DFT results

1. NbTiSi [P-62m]: mBEEF E_f -0.65 eV per atom
2. Mg3AgAl3Ge2 [P-62m]: SCAN+rVV10 (remark: doubtful: it includes the strain energy of another functional's geometry) E_f -0.20 eV per atom
3. BaSr2CaTe4 [Cmmm]: DFT-r2SCAN E_f -2.02 eV per atom
4. Ag2Sn [C2/c]: DFT (LDA) (remark: doubtful: it includes the strain energy of another functional's geometry) E_f 0.01 eV per atom
5. Cs2HgSiSe4 [I-4]: PET-OMAD-S (machine-learned potential) E_f -0.78 eV per atom
6. MgCu2SiSe4 [I-42m]: DFT-PBEsol E_f -0.52 eV per atom
7. LaSn2 [Fd-3m]: DFT-PBEsol E_f -0.53 eV per atom
8. RuPdP [F-43m]: DFT-r2SCAN E_f -0.52 eV per atom
9. BSeF [Amm2]: mBEEF (remark: doubtful: it includes the strain energy of another functional's geometry) E_f -1.37 eV per atom
10. PdAg [P-6m2]: BEEF-vdW E_f -0.07 eV per atom
11. Al5As2Sb3 [I-4m2]: DFT-PBEsol E_f -0.21 eV per atom
12. In2SnF4 [I4/mmm]: DFT (LDA) E_f -2.03 eV per atom
13. Hf2GaB6 [P6/mmm]: MS2 E_f -0.47 eV per atom
14. SrHfP2O8 [P-3m1]: DFT-r2SCAN E_f -3.06 eV per atom
15. NiNbTe [P3m1]: BEEF-vdW E_f 0.11 eV per atom
16. ZnIr2Sn2 [P-3m1]: DFT-r2SCAN E_f -0.23 eV per atom